With PBEsol, we obtain for the (010) surface of KCNS (space group No. 57) (thickness t = 16.4 Å) a calculated smallest direct gap of 4.124 eV.